{"compound": "bismuth antimonide", "space_group": "Pnma, orthorhombic", "method": "r²SCAN", "G-modulus [GPa]": 11, "E-modulus [GPa]": 28}
{"compound": "Ti3Si", "space_group": "P42/n, tetragonal", "method": "GGA-PBEsol", "G-modulus [GPa]": 65, "E-modulus [GPa]": 169}
{"compound": "FeOsO4", "space_group": "P2/c, monoclinic", "method": "r²SCAN", "G-modulus [GPa]": 97, "E-modulus [GPa]": 252}
{"compound": "copper manganite", "space_group": "P21/c, monoclinic", "method": "r²SCAN+U", "G-modulus [GPa]": 64, "E-modulus [GPa]": 167}
{"compound": "Pt5Ge", "space_group": "C2/m, monoclinic", "method": "r²SCAN", "G-modulus [GPa]": 53, "E-modulus [GPa]": 147}
{"compound": "NiCu", "space_group": "P-6m2, hexagonal", "method": "r²SCAN", "G-modulus [GPa]": 74, "E-modulus [GPa]": 197, "expt.": "Cu0.5Ni0.5 (alloy, Fm-3m): Young's modulus = 200 GPa (film, homogeneous annealed foil, (111) texture, in-plane, microtensile test)"}
{"compound": "Nb4Mn6ZnGa", "space_group": "P-3m1, trigonal", "method": "r²SCAN", "G-modulus [GPa]": 89, "E-modulus [GPa]": 212}
{"compound": "Li2YMn2Zr2N6H", "space_group": "Cm, monoclinic", "method": "r²SCAN", "G-modulus [GPa]": 91, "E-modulus [GPa]": 222}
{"compound": "ZnGeSb2", "space_group": "Pmma, orthorhombic", "method": "r²SCAN+rVV10", "G-modulus [GPa]": 29, "E-modulus [GPa]": 74}
{"compound": "VCr3Si8", "space_group": "P4/mmm", "method": "r²SCAN", "G-modulus [GPa]": 175.6, "E-modulus [GPa]": 410}
{"compound": "NaTcO(AsO4)", "space_group": "Pna21", "method": "r²SCAN", "G-modulus [GPa]": 45, "E-modulus [GPa]": 108}
{"compound": "arsenic selenide", "space_group": "C2/m, monoclinic", "method": "r²SCAN+D4", "G-modulus [GPa]": 19, "E-modulus [GPa]": 46, "expt.": "As2Se3 (amorphous): shear modulus = 7 GPa (solid-like (unrelaxed) modulus of the glass); As2Se3 (amorphous, glass): Young's modulus = 18.3 GPa"}
{"compound": "Mn4IrCu3", "space_group": "P4mm, tetragonal", "method": "r²SCAN", "G-modulus [GPa]": 68, "E-modulus [GPa]": 174}
{"compound": "Mg5VO6", "space_group": "P4/mmm", "method": "r²SCAN", "G-modulus [GPa]": 130, "E-modulus [GPa]": 311}
{"compound": "LaCd2", "space_group": "P6/mmm", "method": "r²SCAN", "G-modulus [GPa]": 25, "E-modulus [GPa]": 63}
{"compound": "Nb6Mn6BeSi3As2", "space_group": "P321, trigonal", "method": "r²SCAN", "G-modulus [GPa]": 101, "E-modulus [GPa]": 250}
{"compound": "Cu2TcO3", "space_group": "P63/mcm", "method": "r²SCAN+U", "G-modulus [GPa]": 29, "E-modulus [GPa]": 82}
{"compound": "CoPdSi", "space_group": "P-62m, hexagonal", "method": "r²SCAN", "G-modulus [GPa]": 74, "E-modulus [GPa]": 197}
{"compound": "LuCo2Tl", "space_group": "Pmma, orthorhombic", "method": "GGA-PBEsol", "G-modulus [GPa]": 45, "E-modulus [GPa]": 118}
{"compound": "Tl3In2O5(OH)5", "space_group": "Pnma, orthorhombic", "method": "r²SCAN+rVV10", "G-modulus [GPa]": 36, "E-modulus [GPa]": 98}
{"compound": "Ra2Sb", "space_group": "I4/mmm, tetragonal", "method": "r²SCAN+rVV10", "G-modulus [GPa]": 14, "E-modulus [GPa]": 34}
{"compound": "IrV2O6", "space_group": "Cmmm", "method": "r²SCAN", "G-modulus [GPa]": 91, "E-modulus [GPa]": 243}
{"compound": "Hg4Se3IF", "space_group": "P-43m, cubic", "method": "r²SCAN+rVV10", "G-modulus [GPa]": 10, "E-modulus [GPa]": 29}
{"compound": "MnSn(OH)6", "space_group": "R-3, rhombohedral", "method": "r²SCAN+rVV10", "G-modulus [GPa]": 43, "E-modulus [GPa]": 109}
{"compound": "BaLaNb2O7", "space_group": "Imma, orthorhombic", "method": "r²SCAN", "G-modulus [GPa]": 75, "E-modulus [GPa]": 196}
{"compound": "Nb2VS4", "space_group": "Pmma", "method": "r²SCAN+rVV10", "G-modulus [GPa]": 81, "E-modulus [GPa]": 195}
{"compound": "HgNi3O4", "space_group": "Pmmm, orthorhombic", "method": "r²SCAN+U", "G-modulus [GPa]": 61, "E-modulus [GPa]": 165}
{"compound": "AgMn3F8", "space_group": "P-1", "method": "r²SCAN+U", "G-modulus [GPa]": 31, "E-modulus [GPa]": 82}
{"compound": "ZrMoN2", "space_group": "Pnma, orthorhombic", "method": "r²SCAN", "G-modulus [GPa]": 160.6, "E-modulus [GPa]": 407}
{"compound": "indium manganite", "space_group": "P63cm, hexagonal", "method": "r²SCAN+U", "G-modulus [GPa]": 69, "E-modulus [GPa]": 184}
{"compound": "cubic zirconium dioxide", "space_group": "Fm-3m, cubic", "method": "r²SCAN", "G-modulus [GPa]": 116, "E-modulus [GPa]": 302, "expt.": "Young's modulus = 200 GPa (cubic, ceramic, 293 K); ZrO2 (phase not stated): shear modulus = 95 GPa (ceramic, 298 K, dense, CaO-stabilised)"}
{"compound": "HoY3Cu4Ge4", "space_group": "P63mc, hexagonal", "method": "r²SCAN+rVV10", "G-modulus [GPa]": 51, "E-modulus [GPa]": 127}